Computed values

According to harmonic transition-state theory on r2SCAN+rVV10//rev-vdW-DF2, CH3CH(CH3)OH* → CH3CH(CH3)O* + H* on Ir(111) at an hfac precoverage of 1.9 nm⁻² (1.61 nm² cell, hfac: hexafluoroacetylacetonate) (remark: the same calculation in rev-vdW-DF2 missed its lab check on clean surfaces' barriers; may be too fast, as any rise to the separated fragments isn't counted) has a base-10 logarithm of the forward reaction rate constant in s⁻¹ at 200 °C of 4.5, a base-10 logarithm of the forward reaction rate constant in s⁻¹ at 300 °C of 6.0 and a base-10 logarithm of the forward reaction rate constant in s⁻¹ at 400 °C of 7.2.